Simulation summary

thallium(I) orthovanadate in P6_3 by r2SCAN => effective hole mass mh* along the direction of largest mass 2.70 m_e, energy separation to the next band at the valence band maximum 0.21 eV, minimum CB to CB+1 separation ΔE_min around the CBM 0.11 eV, smallest energy separation to the next band among states near the valence band maximum 0.00 eV
AlBiTe in R-3m by HSE06+D3 => E_form -0.20 eV per atom
lanthanum hexaboride in Pm-3m by PBEsol => isochoric thermal pressure coefficient γV at 300 K calculated with PBEsol 2.79 MPa/K
SrGeB2O6 in P1 by r2SCAN => D_calc 4.34 g/cm^3, formation energy with respect to competing phases 57 meV atom⁻¹, atomization energy per atom 6.06 eV per atom